According to PET-OMAD-S (machine-learned potential), WReO6 (Cmmm) has a polycrystalline shear modulus in the Voigt-Reuss-Hill approximation of 112.4 GPa, an isotropic Young's modulus in the Voigt–Reuss–Hill (VRH) scheme of 279.8 GPa, a ν_H of 0.245, a longitudinal wave velocity of the polycrystalline aggregate of 7.124 km/s, a polycrystalline transverse sound velocity of 4.142 km/s and a Debye temperature (elastic) of 557.7 K. According to PET-OMat-S (machine-learned potential), N6Ti3VW2 (Amm2) has a polycrystalline shear modulus in the Voigt-Reuss-Hill approximation of 158.6 GPa, an isotropic Young's modulus in the Voigt–Reuss–Hill (VRH) scheme of 404.1 GPa, a ν_H of 0.274, a longitudinal wave velocity of the polycrystalline aggregate of 7.411 km/s, a polycrystalline transverse sound velocity of 4.134 km/s and a Debye temperature (elastic) of 643.9 K. According to PBE+D3(BJ), chalcopyrite CdSnAs2 (I-42d) has a polycrystalline shear modulus in the Voigt-Reuss-Hill approximation of 22.54 GPa, an isotropic Young's modulus in the Voigt–Reuss–Hill (VRH) scheme of 59.13 GPa, a c11 of 71.94 GPa, a c12 of 43.08 GPa, a c13 of 42.63 GPa and a c33 of 69.93 GPa. Measurements on it find a Young's modulus of 75.3 GPa. According to PBE+D3(BJ), SSb2SeTe (R3m) has a polycrystalline shear modulus in the Voigt-Reuss-Hill approximation of 25.71 GPa, an isotropic Young's modulus in the Voigt–Reuss–Hill (VRH) scheme of 63.83 GPa, a c11 of 94.58 GPa, a c12 of 24.17 GPa, a c13 of 25.58 GPa and a c33 of 48.02 GPa.